Calculated properties

Task: estimate the PET-OMat-S (machine-learned potential) result for Mg2Cu (space group Fddd) (+2% uniaxial strain along [010], other dimensions held).
Answer: energy relative to the unstrained structure 2.033 meV per atom and axial stress under uniaxial loading (tensile positive) 1.765 GPa

Task: estimate the r2SCAN result for C15 Au2Pb (-1.6% biaxial strain in the (001) plane) (remark: doubtful: the k-mesh, or the interpolation on it, may be too coarse).
Answer: energy relative to the unstrained structure 4.205 meV per atom and mean in-plane stress (negative in compression) -1.984 GPa